Q: What does Stillinger-Weber (force field) give for monoclinic Zn3Hg5Se4Te4 (Cm) (ordered, space group P1, 50% unlike pairs)?
A: The energy difference ΔE with respect to the Cm arrangement having 58% dissimilar-atom pairs is 2.539 meV atom⁻¹.